First-principles data

V_O in amorphous In-Al-Zn-O (In:Al:Zn = 3:1:2 at. ratio), EF − E_CBM = 0, Δμ = 0 with respect to ½O2; HSE06 (relaxed in HSE06) (remark: a learned potential made the glass; not checked against measurements); σ of the defect formation energy E^f over all sampled sites for q = +2: 0.70 eV
Cl_O in amorphous In-Ga-Zn-O (In:Ga:Zn = 1:1:2), at EF = E_CBM, against ½Cl2 and ½O2; DD-PBE0 (remark: a learned potential made the glass; not checked against measurements); σ of the defect formation energy E^f over all sampled sites for q = +1: 0.49 eV
V_O filled by one H in amorphous In-La-O, In:La = 5:1, at EF = E_CBM, against ½O2 and ½H2; DD-PBE0 (remark: a learned potential made the glass; not checked against measurements); σ of the defect formation energy E^f over all sampled sites for q = +1: 0.28 eV